{"formula": "elementary step NH3* → NH2* + H* over Mo(110) in the presence of 1.1 adsorbed PhEt molecules per nm²", "case": "1.75 nm² cell, PhEt: ethylbenzene", "xc": "rev-vdW-DF2", "remark": "this method missed its lab check on clean surfaces' barriers; any barrier to entering the layer is left out", "transition-state energy referenced to the vapor-phase reactant [eV]": -0.26}
{"formula": "reaction SiCl3CH3(a) → SiCl2CH3(a) + Cl(a) on PtSi(011), Si termination, b < a < c axis convention", "xc": "RPBE//rev-vdW-DF2", "transition-state energy referenced to the vapor-phase reactant [eV]": 1.06}
{"formula": "the reaction Ru(C2H5)Cp(CO)2* → Ru(C2H4)Cp(CO)2* + H* on Ru(0001) precovered with 10.1 O per nm²", "case": "1.59 nm² cell", "xc": "optB88-vdW//rev-vdW-DF2", "remark": "the same calculation in rev-vdW-DF2 missed its lab check on clean surfaces' barriers; any barrier to entering the layer is left out", "transition-state energy referenced to the vapor-phase reactant [eV]": -0.54}
{"formula": "CH3NH2* → CH3NH* + H* on the Si-terminated NbSi2(10-12) surface", "xc": "rev-vdW-DF2", "remark": "this method missed its lab check", "transition-state energy referenced to the vapor-phase reactant [eV]": -0.06}
{"formula": "transfer of the cyclopentadienyl ring from adsorbed CpAl(N(CH3)2)2 to the Al/Co-terminated CoAl(110) surface to leave adsorbed Al(N(CH3)2)2", "xc": "r2SCAN+rVV10//rev-vdW-DF2", "remark": "the same calculation in rev-vdW-DF2 missed its lab check; the energy of spin polarization is rev-vdW-DF2's; the slab's lower magnetic state isn't used", "transition-state energy referenced to the vapor-phase reactant [eV]": -3.42}
{"formula": "the reaction Ir(acac)(CO)2* → Ir(CH3C(O)CC(CH3)O)(CO)2* + H* on Ir(111) precovered with 2.5 acac per nm²", "case": "1.61 nm² cell, acac: acetylacetonate", "xc": "RPBE//rev-vdW-DF2", "transition-state energy referenced to the vapor-phase reactant [eV]": 3.72, "change in transition-state energy from the clean surface, with both energies relative to the gas [eV]": 3.15}
{"formula": "elementary step MoOBr4* + * → MoOBr3* + Br* on tetragonal MoSi2(112) with Si termination", "xc": "rev-vdW-DF2", "remark": "this method missed its lab check; further bonds break past the saddle", "transition-state energy referenced to the vapor-phase reactant [eV]": -3.35}
{"formula": "surface reaction SiH4* → SiH3* + H* over Rh(111) in the presence of 1.9 adsorbed acac groups per nm²", "case": "1.57 nm² cell, acac: acetylacetonate", "xc": "RPBE//rev-vdW-DF2", "remark": "any barrier to entering the layer is left out; the saddle is mainly another motion than the bond's breaking", "transition-state energy referenced to the vapor-phase reactant [eV]": 0.47}
{"formula": "reaction Cu(acac)2* → Cu(CH3C(O)CHC(CH2)O)(acac)* + H* on Al-terminated θ-CuAl2(001) precovered with 15.9 Al per nm²", "case": "1.83 nm² cell, acac: acetylacetonate", "xc": "RPBE//rev-vdW-DF2", "transition-state energy referenced to the vapor-phase reactant [eV]": -1.05}
{"formula": "surface reaction cyclo[CH(SiH3)CHCHCHCH](ads) → cyclo[CH(SiH2)CHCHCHCH](ads) + H(ads) on MnP-type RhSi(011) (Si termination, b < a < c setting)", "xc": "r2SCAN+rVV10//rev-vdW-DF2", "remark": "the same calculation in rev-vdW-DF2 missed its lab check; the barrier may be too low, as DFT didn't follow the whole path; it probably has a faster way to split", "transition-state energy referenced to the vapor-phase reactant [eV]": -1.98}
{"formula": "elementary step CH3CH2CH3* → CH3CH2CH2* + H* at the Hf/N-terminated (100) surface of HfN", "xc": "RPBE//rev-vdW-DF2", "remark": "the program warned about an electronic state", "transition-state energy referenced to the vapor-phase reactant [eV]": 1.74}
{"formula": "reaction SiI4(a) → SiI3(a) + I(a) on IrSi(011), Si termination, b < a < c axis convention", "xc": "optB88-vdW//rev-vdW-DF2", "remark": "the same calculation in rev-vdW-DF2 missed its lab check; it probably has a faster way to split; an earlier saddle may be higher; a reactant or product has no intact minimum", "transition-state energy referenced to the vapor-phase reactant [eV]": -1.45}